pyrochlore Tb2Ge2O7 by r2SCAN+rVV10 (remark: 4f moments left out) -> net magnetization 0.0 μ_B/atom
Sc2CSe in P63/mmc by DFT (r2SCAN) -> bulk modulus B 124 GPa
K3LiCaCl6 in R-3c by r2SCAN+rVV10 -> theoretical band-gap energy 6.0 eV
NiPt in Fd-3m by DFT (r2SCAN) -> ρ 15.85 g/cm³, ΔE vs. competing phases 57 meV per atom, cohesive energy 5.24 eV atom⁻¹, electronic DOS g(E_F) 0.94 per eV per atom
Ta in Pmma by DFT (r2SCAN) -> net magnetization 0.0 μ_B/atom
Li2TbYTe4 in Cm by r2SCAN+rVV10 -> formation energy -1.5 eV atom⁻¹
Sc2Ti3N3 in P6_3/mmc by DFT (r2SCAN) -> V/N 13 Å³/atom
GaAlTe2 in I4/mcm by r2SCAN+rVV10 -> V/N 28 Å³/atom